DFT results

Q: What does r2SCAN+rVV10 with HSE06 band edges give for a Mo atom occupying a Ge lattice site (Mo_Ge) in alpha-germanium telluride (in the growth that favours it most, with chemical potentials relative to the elements of -0.75 eV for Mo and 0 eV for Ge) (remark: not checked against measurements)?
A: The charge-state +1 formation energy (E_F at the VB maximum) is 1.43 eV and the formation energy with the Fermi level at midgap is 1.79 eV.

Q: What does r2SCAN+rVV10 with HSE06 band edges + a hydrogenic model with r2SCAN's band mass give for the K interstitial (K_i) in 2H-tungsten diselenide in P6_3/mmc (in the growth that favours it most, with chemical potentials relative to the elements of -1.48 eV for K) (remark: a lower state may be missing; not converged with the cell's size; not checked against measurements)?
A: The charge-state 0 formation energy (E_F at the VB maximum) is 3.36 eV.

Q: What does HSE06 give for a C atom occupying an O lattice site (C_O) in rhombohedral yttrium oxyfluoride in R-3m (with the pure elements as reservoirs) (remark: not checked against measurements)?
A: The charge-state -2 formation energy (E_F at the VB maximum) is 17.59 eV.

Q: What does r2SCAN with HSE06 band edges give for an erbium substitutional on carbon in zinc-blende SiC (at chemical potentials of 0 eV (Er) and 0 eV (C) with respect to the elemental reference phases) (remark: not converged with the cell's size; the guest's 4f shell is frozen; not checked against measurements)?
A: The charge-state +2 formation energy (E_F at the VB maximum) is 6.56 eV, the charge-state -1 formation energy (E_F at the VB maximum) is 13.20 eV and the formation energy with the Fermi level at midgap is 8.79 eV.

Task: estimate the r2SCAN with HSE06 band edges + a polaron self-interaction correction result for a Na atom occupying a Si lattice site (Na_Si) in sinoite (disilicon dinitride oxide) (in the growth that favours it most, with chemical potentials relative to the elements of -1.18 eV for Na and -1.6 eV for Si) (remark: not converged with the cell's size; not checked against measurements).
Answer: charge-state -2 formation energy (E_F at the VB maximum) 13.56 eV and formation energy with the Fermi level at midgap 6.95 eV

Q: What does r2SCAN with HSE06 band edges give for interstitial Ni in tetragonal BaTiO3 in P4mm (in the growth that favours it most, with chemical potentials relative to the elements of 0 eV for Ni) (remark: the perfect host is probably unstable at 0 K; a lower state may be missing; not checked against measurements)?
A: The charge-state +3 formation energy (E_F at the VB maximum) is -3.18 eV, the charge-state +2 formation energy (E_F at the VB maximum) is -2.32 eV and the formation energy with the Fermi level at midgap is 0.99 eV.

Task: estimate the r2SCAN with HSE06 band edges result for a P atom occupying a Ga lattice site (P_Ga) in CuAu-ordered Ga0.5Al0.5As (an ordered alloy, in the growth that favours it most, with chemical potentials relative to the elements of -0.24 eV for P and -0.9 eV for Ga) (remark: not checked against measurements).
Answer: charge-state +2 formation energy (E_F at the VB maximum) 0.47 eV, charge-state +1 formation energy (E_F at the VB maximum) 1.13 eV, charge-state 0 formation energy (E_F at the VB maximum) 2.25 eV, charge-state -1 formation energy (E_F at the VB maximum) 3.87 eV and formation energy with the Fermi level at midgap 2.06 eV

Task: estimate the r2SCAN with HSE06 band edges result for Ti on Ga's site in GaAl7N8 in Cm (an ordered alloy, in the growth that favours it most, with chemical potentials relative to the elements of -2.6 eV for Ti and 0 eV for Ga) (remark: not checked against measurements).
Answer: charge-state +1 formation energy (E_F at the VB maximum) -1.67 eV, charge-state 0 formation energy (E_F at the VB maximum) 2.17 eV, charge-state -1 formation energy (E_F at the VB maximum) 7.16 eV, charge-state -2 formation energy (E_F at the VB maximum) 13.03 eV and formation energy with the Fermi level at midgap 0.94 eV

Q: What does HSE06 give for the Ta interstitial (Ta_i) in ferroelectric orthorhombic hafnium oxide (with the pure elements as reservoirs) (remark: a lower state may be missing; a hybrid suits this metal reservoir poorly; not checked against measurements)?
A: The charge-state -1 formation energy (E_F at the VB maximum) is 13.12 eV.

Q: What does r2SCAN+rVV10 with HSE06 band edges give for the Mo interstitial (Mo_i) in ordered In0.75Al0.25As in P-43m (an ordered alloy, in the growth that favours it most, with chemical potentials relative to the elements of -0.12 eV for Mo) (remark: a lower state may be missing; not checked against measurements)?
A: The charge-state +2 formation energy (E_F at the VB maximum) is 2.45 eV, the charge-state +1 formation energy (E_F at the VB maximum) is 2.98 eV and the formation energy with the Fermi level at midgap is 3.49 eV.

Task: estimate the r2SCAN with HSE06 band edges result for the Ru interstitial (Ru_i) in zinc-blende Ge0.5Si0.5 (in the growth that favours it most, with chemical potentials relative to the elements of -1.7 eV for Ru) (remark: a lower state may be missing; not checked against measurements).
Answer: charge-state +1 formation energy (E_F at the VB maximum) 3.53 eV, charge-state 0 formation energy (E_F at the VB maximum) 3.69 eV, charge-state -1 formation energy (E_F at the VB maximum) 4.79 eV, charge-state -2 formation energy (E_F at the VB maximum) 6.18 eV and formation energy with the Fermi level at midgap 3.69 eV

Task: estimate the r2SCAN with HSE06 band edges result for the Mg interstitial (Mg_i) in ferroelectric lithium niobate in R3c (in the growth that favours it most, with chemical potentials relative to the elements of -2.47 eV for Mg) (remark: a lower state may be missing; the guest may have taken a host atom's site; not checked against measurements).
Answer: charge-state +2 formation energy (E_F at the VB maximum) -6.97 eV and formation energy with the Fermi level at midgap -1.94 eV

Task: estimate the r2SCAN with HSE06 band edges result for the Zn interstitial (Zn_i) in monoclinic gallium oxide (in the growth that favours it most, with chemical potentials relative to the elements of -0.3 eV for Zn) (remark: a lower state may be missing; not checked against measurements).
Answer: charge-state +2 formation energy (E_F at the VB maximum) -3.52 eV and formation energy with the Fermi level at midgap 0.68 eV

Q: What does r2SCAN+rVV10 with HSE06 band edges give for a W atom occupying a B lattice site (W_B) in h-boron nitride (in the growth that favours it most, with chemical potentials relative to the elements of 0 eV for W and -1.75 eV for B) (remark: not converged with the cell's size; not checked against measurements)?
A: The charge-state +1 formation energy (E_F at the VB maximum) is 3.12 eV, the charge-state 0 formation energy (E_F at the VB maximum) is 6.18 eV, the charge-state -1 formation energy (E_F at the VB maximum) is 9.96 eV, the charge-state -2 formation energy (E_F at the VB maximum) is 15.40 eV and the formation energy with the Fermi level at midgap is 5.88 eV.

Task: estimate the r2SCAN with HSE06 band edges + a hydrogenic model with r2SCAN's band mass result for the P interstitial (P_i) in rutile germanium dioxide (with chemical potentials relative to the elements of 0 eV for P) (remark: a lower state may be missing; not checked against measurements).
Answer: charge-state +2 formation energy (E_F at the VB maximum) 0.05 eV, charge-state +1 formation energy (E_F at the VB maximum) 3.72 eV and charge-state 0 formation energy (E_F at the VB maximum) 7.45 eV

Q: What does r2SCAN with HSE06 band edges give for interstitial Mo in rutile SnO2 in P42/mnm (in the growth that favours it most, with chemical potentials relative to the elements of -0.73 eV for Mo) (remark: a lower state may be missing; not checked against measurements)?
A: The charge-state +2 formation energy (E_F at the VB maximum) is -0.94 eV.

Task: estimate the r2SCAN with HSE06 band edges result for a Nb atom occupying a Zr lattice site (Nb_Zr) in ferroelectric orthorhombic zirconia (in the growth that favours it most, with chemical potentials relative to the elements of -0.82 eV for Nb and -3.63 eV for Zr) (remark: not checked against measurements).
Answer: charge-state +1 formation energy (E_F at the VB maximum) -3.45 eV, charge-state 0 formation energy (E_F at the VB maximum) 0.55 eV, charge-state -1 formation energy (E_F at the VB maximum) 4.91 eV and formation energy with the Fermi level at midgap -0.70 eV

Task: estimate the r2SCAN with HSE06 band edges result for a K atom occupying a Mg lattice site (K_Mg) in MgO (magnesium oxide) (in the growth that favours it most, with chemical potentials relative to the elements of -1.26 eV for K and -4.85 eV for Mg) (remark: not checked against measurements).
Answer: charge-state -1 formation energy (E_F at the VB maximum) 5.38 eV and formation energy with the Fermi level at midgap 2.11 eV

Task: estimate the r2SCAN with HSE06 band edges result for a C atom occupying an O lattice site (C_O) in hafnon (hafnium silicate) (in the growth that favours it most, with chemical potentials relative to the elements of 0 eV for C and -4.36 eV for O) (remark: not checked against measurements).
Answer: charge-state +2 formation energy (E_F at the VB maximum) -0.33 eV, charge-state +1 formation energy (E_F at the VB maximum) 2.76 eV, charge-state 0 formation energy (E_F at the VB maximum) 4.62 eV, charge-state -1 formation energy (E_F at the VB maximum) 8.20 eV, charge-state -2 formation energy (E_F at the VB maximum) 12.86 eV and formation energy with the Fermi level at midgap 4.58 eV

Q: What does r2SCAN with HSE06 band edges give for interstitial Mn in diamond cubic Si in Fd-3m (in the growth that favours it most, with chemical potentials relative to the elements of -0.83 eV for Mn) (remark: a lower state may be missing)?
A: The charge-state +2 formation energy (E_F at the VB maximum) is 1.36 eV, the charge-state +1 formation energy (E_F at the VB maximum) is 1.63 eV, the charge-state 0 formation energy (E_F at the VB maximum) is 2.39 eV, the charge-state -1 formation energy (E_F at the VB maximum) is 3.60 eV and the formation energy with the Fermi level at midgap is 2.20 eV.

Q: What does r2SCAN+rVV10 with HSE06 band edges + a hydrogenic model with r2SCAN's band mass give for an I atom occupying a Te lattice site (I_Te) in α-antimony telluride (on the 6c site with 3 Sb neighbours at a mean 3.00 Å, in the growth that favours it most, with chemical potentials relative to the elements of -1.06 eV for I and -0.22 eV for Te) (remark: an unsure finite-size correction; not checked against measurements)?
A: The charge-state 0 formation energy (E_F at the VB maximum) is 1.13 eV.

Q: What does r2SCAN with HSE06 band edges + a polaron self-interaction correction give for a Zr atom occupying an Al lattice site (Zr_Al) in ordered In0.125Al0.875N in Cm (an ordered alloy, on the 4b site with 4 N neighbours at a mean 1.90 Å, with chemical potentials relative to the elements of -3.96 eV for Zr and -3.06 eV for Al) (remark: not checked against measurements)?
A: The charge-state 0 formation energy (E_F at the VB maximum) is 2.70 eV.

Q: What does r2SCAN+rVV10 with HSE06 band edges + a hydrogenic model with r2SCAN's band mass give for a Cl atom occupying a S lattice site (Cl_S) in greenockite (cadmium sulfide) (in the growth that favours it most, with chemical potentials relative to the elements of -2.14 eV for Cl and -1.57 eV for S) (remark: not checked against measurements)?
A: The charge-state 0 formation energy (E_F at the VB maximum) is 0.83 eV.

Task: estimate the r2SCAN with HSE06 band edges result for a W atom occupying a Pb lattice site (W_Pb) in tetragonal lead titanate (in the growth that favours it most, with chemical potentials relative to the elements of -1.73 eV for W and 0 eV for Pb) (remark: not checked against measurements).
Answer: charge-state +4 formation energy (E_F at the VB maximum) -3.32 eV, charge-state +3 formation energy (E_F at the VB maximum) -2.33 eV, charge-state +2 formation energy (E_F at the VB maximum) -0.32 eV and formation energy with the Fermi level at midgap 2.26 eV

Task: estimate the r2SCAN with HSE06 band edges result for a Ca atom occupying a W lattice site (Ca_W) in WO3 (tungsten trioxide) in P2_1/c (in the growth that favours it most, with chemical potentials relative to the elements of -6.87 eV for Ca and -5.96 eV for W) (remark: not checked against measurements).
Answer: charge-state -4 formation energy (E_F at the VB maximum) 13.30 eV

Task: estimate the r2SCAN with HSE06 band edges result for a W atom occupying an Al lattice site (W_Al) in YAG (YAG) (on the 16a site with 6 O neighbours at a mean 1.92 Å, in the growth that favours it most, with chemical potentials relative to the elements of 0 eV for W and -3.39 eV for Al) (remark: the defect may not keep this charge in a larger cell; not checked against measurements).
Answer: charge-state -2 formation energy (E_F at the VB maximum) 14.69 eV and charge-state -3 formation energy (E_F at the VB maximum) 21.39 eV

Q: What does r2SCAN with HSE06 band edges give for a Pb atom occupying a Ta lattice site (Pb_Ta) in B-tantalum pentoxide (in the growth that favours it most, with chemical potentials relative to the elements of -2.27 eV for Pb and -8.07 eV for Ta) (remark: not checked against measurements)?
A: The charge-state +1 formation energy (E_F at the VB maximum) is 3.58 eV, the charge-state -1 formation energy (E_F at the VB maximum) is 4.91 eV, the charge-state -2 formation energy (E_F at the VB maximum) is 8.42 eV, the charge-state -3 formation energy (E_F at the VB maximum) is 11.50 eV and the formation energy with the Fermi level at midgap is 2.54 eV.

Task: estimate the r2SCAN with HSE06 band edges result for the Mo interstitial (Mo_i) in FeSi-type ruthenium monosilicide in P2_13 (in the growth that favours it most, with chemical potentials relative to the elements of -0.06 eV for Mo) (remark: an unsure finite-size correction; a lower state may be missing; the defect may not keep this charge in a larger cell; not checked against measurements).
Answer: charge-state +4 formation energy (E_F at the VB maximum) 6.33 eV

Q: What does r2SCAN with HSE06 band edges give for a C atom occupying an In lattice site (C_In) in bixbyite indium oxide (on the 24d site with 6 O neighbours at a mean 2.19 Å, in the growth that favours it most, with chemical potentials relative to the elements of 0 eV for C and -1.57 eV for In) (remark: not checked against measurements)?
A: The charge-state +1 formation energy (E_F at the VB maximum) is -0.19 eV and the formation energy with the Fermi level at midgap is 1.11 eV.

Task: estimate the r2SCAN with HSE06 band edges + a hydrogenic model with r2SCAN's band mass result for a S atom occupying a N lattice site (S_N) in InN (indium nitride) (with chemical potentials relative to the elements of -1.41 eV for S and -0.2 eV for N) (remark: an unsure finite-size correction; not converged with the cell's size; not checked against measurements).
Answer: charge-state 0 formation energy (E_F at the VB maximum) -0.32 eV

Task: estimate the r2SCAN with HSE06 band edges result for the Ru interstitial (Ru_i) in α-aluminum fluoride (in the growth that favours it most, with chemical potentials relative to the elements of 0 eV for Ru) (remark: a lower state may be missing; not checked against measurements).
Answer: charge-state +1 formation energy (E_F at the VB maximum) 1.03 eV, charge-state 0 formation energy (E_F at the VB maximum) 9.04 eV, charge-state -1 formation energy (E_F at the VB maximum) 17.49 eV, charge-state -2 formation energy (E_F at the VB maximum) 27.37 eV and formation energy with the Fermi level at midgap 6.29 eV

Task: estimate the r2SCAN with HSE06 band edges + a hydrogenic model with r2SCAN's band mass result for Ca on Cu's site in Cu2O in Pn-3m (in the growth that favours it most, with chemical potentials relative to the elements of -4.92 eV for Ca and 0 eV for Cu) (remark: not converged with the cell's size; not checked against measurements).
Answer: charge-state 0 formation energy (E_F at the VB maximum) 2.78 eV